Calculated properties

CrTh<sub>2</sub>N<sub>3</sub> (001) in Immm was studied in DFT-PBEsol, where its E<sub>surf</sub> equals 1.45 J/m2.
Within DFT (r2SCAN), a (10-1)-oriented surface of boric oxide (B<sub>2</sub>O<sub>3</sub>) in Cc is found to have an E<sub>surf</sub> of 0.61 J/m2. Experiment gives B2O3 (phase not stated) a mean surface energy of 0.096 J/m² (solid).
Within DFT (r2SCAN), Nb<sub>2</sub>V<sub>4</sub>O<sub>9</sub> (011) in Cc (remark: may be polar) is found to have an E<sub>surf</sub> of 1.49 J/m2.
Within DFT (r2SCAN), the (001) surface of Cr5PdGa6 in Immm is found to have an E<sub>surf</sub> of 1.28 J/m2.
A (2-1-12)-oriented surface of dichromium triselenide (Cr<sub>2</sub>Se<sub>3</sub>) in P-31c was studied in DFT (r2SCAN), where its E<sub>surf</sub> equals 0.67 J/m2.
Hf<sub>5</sub>Zn<sub>4</sub> (001) in I4/mmm was studied in DFT (r2SCAN), where its E<sub>surf</sub> equals 1.77 J/m2.
The (11-22) surface of KCuTe in P63/mmc was studied in r²SCAN+rVV10, where its E<sub>surf</sub> equals 0.51 J/m2.
Within DFT (r2SCAN), the (10-11) surface of BeWN2 in R3m (remark: may be polar) is found to have an E<sub>surf</sub> of 2.54 J/m2.
Within DFT (r2SCAN), InVF<sub>6</sub> (2-1-16) in R-3 is found to have an E<sub>surf</sub> of 0.82 J/m2.
Within DFT (r2SCAN), the (20-23) surface of WMoRe4C4 in P-6m2 is found to have an E<sub>surf</sub> of 3.77 J/m2.
Within r²SCAN+rVV10, Cs<sub>6</sub>O(NO<sub>3</sub>)(N<sub>3</sub>)<sub>3</sub> (01-12) in R-3c (remark: perhaps lowered by a distortion) is found to have an E<sub>surf</sub> of 0.17 J/m2.
Within DFT (r2SCAN), the (111) surface of 3C-SiC in F-43m (remark: may be polar) is found to have an E<sub>surf</sub> of 4.25 J/m2. Measurements on SiC (phase not stated) find a mean surface energy of 2.8 J/m² (ceramic).
The (001) surface of BaSrYCu4O8 in Amm2 was studied in DFT (r2SCAN), where its E<sub>surf</sub> equals 0.79 J/m2.
Cs<sub>2</sub>CaTe<sub>2</sub> (110) in Ibam was studied in r²SCAN+rVV10, where its E<sub>surf</sub> equals 0.25 J/m2.
Mo<sub>3</sub>Mn (110) in Fm-3m was studied in DFT (r2SCAN), where its E<sub>surf</sub> equals 2.62 J/m2.
MgBeB<sub>4</sub>C<sub>4</sub> (201) in Cm was studied in DFT (r2SCAN) (remark: may be polar), where its E<sub>surf</sub> equals 2.22 J/m2.
The (101) surface of AuInSe2 in P42/m was studied in DFT (r2SCAN), where its E<sub>surf</sub> equals 0.28 J/m2.
The (001) surface of As2O3 in P21 was studied in r²SCAN+rVV10, where its E<sub>surf</sub> equals 0.16 J/m2.
Within DFT (r2SCAN), Mn<sub>3</sub>Pd (20-25) in R-3m is found to have an E<sub>surf</sub> of 1.53 J/m2.
Th<sub>2</sub>Fe<sub>9</sub>Si (0001) in P3m1 was studied in DFT (r2SCAN), where its E<sub>surf</sub> equals 1.82 J/m2.
Within DFT (r2SCAN), the (3-2-12) surface of Ti6Mo2Ge in R-3 (remark: perhaps lowered by a distortion) is found to have an E<sub>surf</sub> of 2.08 J/m2.
Cu<sub>2</sub>FeAlTe<sub>4</sub> (101) in P-4m2 was studied in r²SCAN+rVV10 (remark: may be polar), where its E<sub>surf</sub> equals 0.49 J/m2.
Lu<sub>2</sub>Fe<sub>3</sub>Co<sub>4</sub>B<sub>3</sub> (10-12) in P6/mmm was studied in DFT (r2SCAN), where its E<sub>surf</sub> equals 2.55 J/m2.
The (021) surface of VAs in P63/mmc was studied in r²SCAN+rVV10, where its E<sub>surf</sub> equals 1.64 J/m2.